Q: What does DFT (r2SCAN) give for HfTi2Au in P4/mmm (on the lattice of HfZr2Au)?
A: The lowest optical phonon at the zone centre (negative if imaginary) is 42.11 cm⁻¹.

Task: estimate the hybrid DFT (HSE06) result for Sc2RuIn in P4/mmm (at 1.5 GPa).
Answer: lowest optical phonon at the zone centre (negative if imaginary) 115.1 cm⁻¹

Q: What does hybrid DFT (HSE06) give for Al3Ga2CuMg3 in P-62m, no. 189?
A: The lowest optical phonon at the zone centre (negative if imaginary) is 121.2 cm⁻¹.

Q: What does DFT (PBEsol) give for In2La4O in I4/mmm, no. 139?
A: The lowest optical phonon at the zone centre (negative if imaginary) is 52.83 cm⁻¹, the resistivity from phonons at 300 K (in the basal plane) is 126.0 μΩ cm, the resistivity from phonons at 300 K (along c) is 92.09 μΩ cm, the electron-phonon coupling constant λ is 0.610 and the electrons' mean free path at 300 K is 2.400 nm.

Q: What does DFT (PBEsol) give for NbTaHf4C6 in C2/m, no. 12?
A: The lowest optical phonon at the zone centre (negative if imaginary) is 112.5 cm⁻¹.

Task: estimate the DFT (PBEsol) result for HfSi5C6 in R3, no. 146.
Answer: lowest optical phonon at the zone centre (negative if imaginary) 121.0 cm⁻¹, mean electronic relative permittivity 8.750, long-wavelength refractive index (mean over directions) 2.958 and birefringence (extraordinary less ordinary index) 0.094

Task: estimate the DFT (r2SCAN) result for CdPt2Ca2 in Immm, no. 71.
Answer: lowest optical phonon at the zone centre (negative if imaginary) 73.43 cm⁻¹, electron-phonon coupling constant λ 0.245 and electrons' mean free path at 300 K 14.77 nm

Task: estimate the DFT (PBEsol) result for GaN (gallium mononitride) in P4_2/mnm, no. 136.
Answer: lowest optical phonon at the zone centre (negative if imaginary) 76.76 cm⁻¹, mean lattice thermal conductivity at 300 K 138.7 W/(m K), lattice thermal conductivity across the c axis at 300 K 125.2 W/(m K), lattice thermal conductivity along the c axis at 300 K 165.8 W/(m K) and mean lattice thermal conductivity at 300 K with a single isotope of each element 149.4 W/(m K)
Experimentally, GaN (P63mc) has a thermal conductivity of 2.3 W/(cm K) (bulk), a thermal conductivity of 2 W/(cm K) (single crystal, 1e+18 carriers per cm³, in the basal plane, 298 K, n-type, laser flash) and a thermal conductivity of 200 W/(m K) (along c).

Q: What does vdW-DF3-opt2 give for CaRbCO3F in P-6m2, no. 187?
A: The lowest optical phonon at the zone centre (negative if imaginary) is 57.39 cm⁻¹.

Task: estimate the DFT (r2SCAN) result for indium orthovanadate-III.
Answer: lowest optical phonon at the zone centre (negative if imaginary) 107.7 cm⁻¹, mean electronic relative permittivity 3.864 and long-wavelength refractive index (mean over directions) 1.966

Q: What does hybrid DFT (HSE06) give for Rb2LaBiS4 in P2/m (at 4 GPa)?
A: The lowest optical phonon at the zone centre (negative if imaginary) is 40.01 cm⁻¹.

Task: estimate the DFT (r2SCAN) result for L12 Co3Ti in Pm-3m, no. 221 ((110) plane strained biaxially by -1.2%) (remark: doubtful).
Answer: lowest optical phonon at the zone centre (negative if imaginary) 185.9 cm⁻¹

Q: What does MACE-MPA-0 (machine-learned potential) give for elpasolite CuKCs2F6 ((111) plane strained biaxially by -1.6%)?
A: The lowest optical phonon at the zone centre (negative if imaginary) is 55.57 cm⁻¹.

Task: estimate the rVV10 result for 2H-VTe2 in P63/mmc (on the lattice of MoTe2).
Answer: lowest optical phonon at the zone centre (negative if imaginary) 18.78 cm⁻¹

Task: estimate the rVV10 result for SO2 (sulfurous anhydride) in Aea2, no. 41.
Answer: lowest optical phonon at the zone centre (negative if imaginary) 73.66 cm⁻¹

Task: estimate the PET-OMat-S (machine-learned potential) result for NbTaVC3 in P-3m1, no. 164.
Answer: lowest optical phonon at the zone centre (negative if imaginary) 68.85 cm⁻¹